Q: What does transition-state theory on r²SCAN+rVV10 give for (cyclopentadienyl)tris(dimethylamido)hafnium adsorbed on a full inhibitor layer of ethanol (bound by EtOH + OH* → C2H5O* + H2O; 5.9 per nm²), less one molecule per cell, on a-HfO2 (6.7 OH/nm²) (1.19 nm² cell, gas at 10 Pa) (remark: not checked against measurements; one patch of a glass that a learned potential made; with estimated vibrations)?
A: The log10 of the equilibrium fractional coverage by the intact molecule at 250 °C, ignoring reactions is -7.2.